DFT results

formula & case & theory & remark & energy offset of the reversed-polarization state from the starting state, without dopant migration [meV per formula unit] & Ps = ΔP/2 along the c axis [μC/cm2] \\
\hline
Y- and Ta-codoped o-HfO2 (Pca2₁), Y at 6.25% and Ta at 6.25% of the cation sublattice & Hf28Y2Ta2O64 SQS (one configuration), (001) film strained biaxially by +2%, collective polarization reversal, o-t-o path & LDA & not checked against measurements; the tetragonal structure is no minimum here, so the path may pass by others & -3.4 & 50.1 \\
polar orthorhombic HfO2 with Ce substituting for 12.5% of the cations & (001) film with εxx = εyy = +2% in the film plane, one Hf28Ce4O64 SQS supercell, homogeneous reversal, former spacer layers carrying the polarization afterwards and former polar layers acting as spacers & LDA & not checked against measurements & 4.9 & 45.6 \\
Hf0.5Zr0.5O2 in the polar orthorhombic Pca2_1 structure with Al replacing 3.12% and Gd replacing 3.12% of the cations, charge-balanced by vacancies on 1.56% of the O sites & σ = 0, one Hf15Zr15AlGdO63 SQS supercell, coherent polarization reversal with polar/spacer layer exchange & LDA & not checked against measurements & 23.7 & 49.6 \\
polar Pca2₁ HfO2 containing Tb on 6.25% of cation sites together with compensating O-site vacancies on 1.56% of O sites & σ = 0, one Hf30Tb2O63 SQS supercell, coherent polarization reversal with polar/spacer layer exchange & r²SCAN & not checked against measurements & 17.0 & 46.9 \\